Simulation summary

transition-state theory on ωB97M-V//r2SCAN+rVV10 gives the reaction C5H13O2Si* + H* → C3H8 + C2H6O2Si* at a full inhibitor layer of trimethoxy(propyl)silane (bound by Si(nPr)(OMe)3 + H* → SiC5H13O2* + CH4O; 2.8 per nm²) on a-SiO₂ with a surface OH coverage of 4.1 per nm² (cell footprint 1.45 nm²) (remark: r2SCAN+rVV10 missed its lab check on layers' densities and losses; a higher saddle may lie on the way; one patch of a glass that a learned potential made; the loss may only thin the layer; the slab has a lower form) a base-10 logarithm of the per-site net rate in s⁻¹ at 150 °C, assuming no competing reactions of -19.4, a base-10 logarithm of the per-site net rate in s⁻¹ at 250 °C, assuming no competing reactions of -13.3, a base-10 logarithm of the per-site net rate in s⁻¹ at 350 °C, assuming no competing reactions of -9.1 and a base-10 logarithm of the per-site net rate in s⁻¹ at 450 °C, assuming no competing reactions of -6.1.